First-principles data

tetragonal CrSn2O6 (P42/mnm, No. 136) by PBEsol+DMFT => maximum long-time d-shell magnetic moment in the paramagnetic phase 2.007 μ_B, largest unscreened (instantaneous) d-shell local moment 2.330 μ_B
trigonal Ca3Mg2Cu2As4 (P-3m1, No. 164) by SCAN => calculated minimum direct band gap 0.835 eV
trigonal BaRhWO6 (P312, No. 149) by MACE-MPA-0 (machine-learned potential) => average volume per atom 15.9 Å3/atom
monoclinic BiTeSe3 (P21/m, No. 11) by r2SCAN => lattice constant a 7.043 Å, b lattice parameter 4.352 Å, cell parameter along the c axis 10.67 Å, ρ 5.901 g/cm3, mean nearest-neighbor separation 2.731 Å, conventional-cell β 99.17 °
tetragonal CuPd5Cd2 (I4/mmm, No. 139), lattice fixed to that of AgPd5Cd2 by r2SCAN => DOS within ~0.2 eV of EF 0.595 states/eV per atom
orthorhombic ordered CdS0.25Se0.75 (Pmm2, No. 25), lattice fixed to that of Hg4SSe3 by PBEsol => calculated minimum direct band gap 0.509 eV
cubic WRu2Zn (Fm-3m, No. 225) by r2SCAN => enthalpy of formation -0.18 eV/atom
trigonal AgCuBrI (P3m1, No. 156) by WC => minimum optical phonon frequency ω_min at the Γ point (imaginary modes negative) 20.81 cm-1